Simulation summary

- diamond cubic silicon, complex formed by a Te substitutional and a Sn substitutional (Te_Si–Sn_Si), N↑ − N↓ equivalent to 0 μB at q = +2 and 1 μB at q = +1: HSE06 (remark: such values missed their lab check) FWHM at 0 K of the luminescence from electron capture by a centre of charge +2 0.05 eV, PL FWHM (0 K, hole capture, initial charge +1) 0.07 eV
- zincite (zinc oxide), complex formed by a Zn vacancy defect and a Cu dopant on a Zn site (Vac_Zn–Cu_Zn), N↑ − N↓ equivalent to 4 μB at q = +1 and 3 μB at q = 0: HISS (remark: the spin is unsure; such values missed their lab check) FWHM at 0 K of the luminescence from electron capture by a centre of charge +1 0.47 eV
- beta-gallium oxide, As dopant on a Ga site (As_Ga), on Ga bonded to 6 O at 2.00 Å on average, magnetization 1 μB per cell at charge +1 and 0 μB per cell at charge 0, not the lowest-energy form at charge +1: r2SCAN (remark: one charge is never the lowest (negative U); the host also self-traps holes; such values missed their lab check) PL FWHM (0 K, hole capture, initial charge 0) 0.53 eV
- 4H-SiC (P63mc), vacancy of Si next to interstitial F, on the quasi-cubic site of Si, net spin 2 μB at charge -1 and 1 μB at charge -2: r2SCAN (remark: the spin is unsure; such values missed their lab check) PL FWHM (0 K, hole capture, initial charge -2) 0.34 eV
- CuAu-type InGaAs2, Ag dopant on a Ga site (Ag_Ga), N↑ − N↓ equivalent to 0 μB at q = 0 and 1 μB at q = -1: r2SCAN (remark: the spin is unsure; such values missed their lab check) FWHM at 0 K of the luminescence from electron capture by a centre of charge 0 0.07 eV
- zinc-blende indium phosphide (F-43m, no. 216), Rh dopant on an In site (Rh_In), N↑ − N↓ equivalent to 1 μB at q = +1 and 2 μB at q = 0: r2SCAN (remark: the spin is unsure; such values missed their lab check) FWHM at 0 K of the luminescence from electron capture by a centre of charge +1 0.12 eV, PL FWHM (0 K, hole capture, initial charge 0) 0.12 eV
- rutile titanium dioxide (P42/mnm, no. 136), Os dopant on a Ti site (Os_Ti), N↑ − N↓ equivalent to 1 μB at q = -1 and 0 μB at q = -2: HSE06 (remark: the spin is unsure; depends on the cell's size; the host also self-traps holes; such values missed their lab check) PL FWHM (0 K, hole capture, initial charge -2) 0.39 eV
- calcium fluoride (Fm-3m, no. 225), F vacancy defect (Vac_F), N↑ − N↓ equivalent to 1 μB at q = 0 and 0 μB at q = -1: HSE06 (remark: such values missed their lab check) PL FWHM (0 K, hole capture, initial charge -1) 0.58 eV
- carbon (Fd-3m, no. 227), Se substitutional (Se_C), net spin moment: 1 μB for charge -1, 0 μB for charge -2, metastable defect configuration for charge -1: r2SCAN (remark: such values missed their lab check) PL FWHM (0 K, hole capture, initial charge -2) 0.22 eV
- cubic Y2O3 (Ia-3), Cu on Y's site, on the Y site with 6 O neighbours at a mean 2.28 Å, net spin 1 μB at charge -1 and 0 μB at charge -2: DD-r2SCAN (remark: it has rearranged away from the named sites; the host also self-traps holes; such values missed their lab check) PL FWHM (0 K, hole capture, initial charge -2) 0.51 eV
- zinc-blende gallium phosphide, Mn dopant on a Ga site (Mn_Ga), N↑ − N↓ equivalent to 4 μB at q = 0 and 5 μB at q = -1: DD-r2SCAN (remark: such values missed their lab check) FWHM at 0 K of the luminescence from electron capture by a centre of charge 0 0.12 eV, PL FWHM (0 K, hole capture, initial charge -1) 0.11 eV
- HZO (Pc, no. 7), complex formed by interstitial H and a C dopant on an O site (H_i–C_O), on the O sublattice with 2 Hf and 1 Zr neighbours, average bond length 2.11 Å, total magnetization 1 μB for q = 0 and 0 μB for q = -1, in a metastable structure at q = -1: r2SCAN (remark: one charge is never the lowest (negative U); the host also self-traps holes; such values missed their lab check) PL FWHM (0 K, hole capture, initial charge -1) 0.47 eV